Computed values

| formula | case | method | shortest Ag-Al distance from the solute [Å] | shortest Ag-Rh distance from the solute [Å] | silver solute atomic volume from Voronoi analysis [Å³] |
|---|---|---|---|---|---|
| Ag_Rh at the Σ3 (111)[1-10] STGB in CsCl-type RhAl | ground-state solute position, one solute per 0.61 nm² of boundary | r2SCAN | 2.80 | 3.09 | 17.2 |